Within r2SCAN molecular dynamics, the recoil ejection of F from the surface of hydroxylated monoclinic HfO2(001), with 7.6 bridging OH per nm², then modified (added HF: 0.9 per nm²) (kick along the outward normal to the F atom, which has 1 F-Hf bond to the surface and lies 0.08 Å below the highest atom, 1.06 nm² cell at 0 K, one trajectory after a recoil of 8.409 eV) (remark: the fragment may still share charge with the slab where its flight was stopped) is found to have an E_kin,⊥ of the F atom at 5.95 fs of 7.43 eV, an E_kin,⊥ of the F atom at 12.42 fs of 6.12 eV, an E_kin,⊥ of the F atom at 18.31 fs of 5.22 eV, an E_kin,⊥ of the F atom at 25.99 fs of 4.39 eV, an E_kin,⊥ of the F atom at 34.31 fs of 3.79 eV and an E_kin,⊥ of the F atom at 41.67 fs of 3.40 eV.
Within r2SCAN molecular dynamics, the recoil ejection of F from the surface of fluorinated m-ZrO2(-111) (18.0 F/nm²) (kick 25° from the outward normal at a random open azimuth to the F atom, which has 1 F-Zr bond to the surface and is outermost, 1.33 nm² cell at 0 K, one trajectory after a recoil of 8.559 eV) is found to have an E_kin,⊥ of the F atom at 6.96 fs of 5.42 eV, an E_kin,⊥ of the F atom at 13.69 fs of 3.73 eV, an E_kin,⊥ of the F atom at 22.81 fs of 2.38 eV, an E_kin,⊥ of the F atom at 34.98 fs of 1.52 eV and an E_kin,⊥ of the F atom at 48.66 fs of 1.17 eV.